Simulation summary

| compound | system | theory | remark | d(Ta–H) [angstrom] | length of the shortest tantalum–tantalum bond [angstrom] | Ta-Ta bond length (max) [angstrom] |
|---|---|---|---|---|---|---|
| bare Ta(110) surface | surface Ta atom (bonded to H and 10 Ta; level with the adsorbate-free surface's top heavy atom; one of 2 alike) beside the adsorbed product of the step Et* → CH2=CH2* + H* (earlier: Et is adsorbed alone), surface concentration Γ = 0.81 nm⁻² | r²SCAN+rVV10 | the product may have lower forms | 1.98 | 2.76 | 3.34 |